Computed values

## Cr-Ni-Bi compound Cr$_{3}$NiBi$_{4}$ (P$\bar{3}$m1, trigonal), on the lattice of Cr3NiSb4
DFT (LDA) results
net magnetic moment μ: 1.25 μ_B/atom

## Fe-Ag compound FeAg (P4/mmm, tetragonal)
DFT (PBE) results
net magnetic moment μ: 1.43 μ_B/atom

## Fe-Pd-Pt-Ni compound Fe$_{3}$PdPtNi (P4mm, tetragonal)
DFT (PBE) results
remark: not the ground state
net magnetic moment μ: 1.68 μ_B/atom

## cobalt monosilicide (Pm$\bar{3}$m, cubic), on the lattice of RuSi
DFT (PBE) results
net magnetic moment μ: 0.41 μ_B/atom

## K2Ni3SiAs4 (C222)
DFT (PBE) results
net magnetic moment μ: 0.00 μ_B/atom

## lithium cadmium vanadium fluoride (LiCdVF$_{6}$) (P$\bar{3}$1c, trigonal)
DFT (r2SCAN) results
net magnetic moment μ: 0.22 μ_B/atom

## magnesium copper aluminum oxide (MgCuAl$_{4}$O$_{8}$) (F$\bar{4}$3m, cubic)
DFT (PBE) results
net magnetic moment μ: 0.07 μ_B/atom

## MoRhCo2 (P3m1)
vdW-DF-cx results
net magnetic moment μ: 0.61 μ_B/atom

## magnesium iron oxide (MgFeO$_{2}$) (R$\bar{3}$m, rhombohedral), +3% uniaxial strain along [1-100], other dimensions held
optB86b-vdW results
net magnetic moment μ: 1.00 μ_B/atom

## Rb2CrO3 (Cmce)
PBE+U results
net magnetic moment μ: 0.00 μ_B/atom

## lithium cobalt dioxide (P4/mmm, tetragonal)
hybrid DFT (HSE06) results
net magnetic moment μ: 1.00 μ_B/atom

## MoReS$_{2}$Se$_{2}$ (P$\bar{6}$m2, hexagonal)
PBE+D3(BJ) results
net magnetic moment μ: 0.08 μ_B/atom